DFT results

* Mo3ReS5Se3 (space group Pm), -0.75% biaxial strain in the (001) plane: optB86b-vdW (remark: doubtful: the cell may not be fully relaxed) density of states within about 0.4 eV of the Fermi level 0.274 states/eV per atom
* orthorhombic HfZr₂TaO₈ (space group Amm2, orthorhombic): RPBE (remark: doubtful: a missing or small moment may come from starting with too little spin, or none) density of states within about 0.4 eV of the Fermi level 0.347 states/eV per atom
* monoclinic SnMoS₄ (space group P2₁/m, monoclinic), -1.5% biaxial strain parallel to (001), zero out-of-plane strain: PBE+D3(BJ) density of states within about 0.4 eV of the Fermi level 0.241 states/eV per atom, energy relative to the unstrained cell 5.976 meV/atom, mean in-plane stress, positive in tension -3.188 GPa
* orthorhombic TiTaSi (space group Pnma, orthorhombic), fixed HfTaSi cell: DFT-PBEsol density of states within about 0.4 eV of the Fermi level 0.631 states/eV per atom
* monoclinic TaMo₂N₃ (space group C2/m, monoclinic), at a pressure of 7.5 GPa: DFT-PBEsol density of states within about 0.4 eV of the Fermi level 0.581 states/eV per atom
* hexagonal Hf₅ZrN₆ (space group P-6m2, hexagonal), -3% biaxial strain parallel to (0001), zero out-of-plane strain: LAK density of states within about 0.4 eV of the Fermi level 0.240 states/eV per atom
* cubic In (space group Pm-3m, cubic), at a pressure of 1 GPa: vdW-DF2 density of states within about 0.4 eV of the Fermi level 0.691 states/eV per atom
* monoclinic Co₄GeSi₃ (space group P2₁, monoclinic), +1% axial strain in the [001] direction: DFT (LDA) (remark: doubtful) density of states within about 0.4 eV of the Fermi level 0.373 states/eV per atom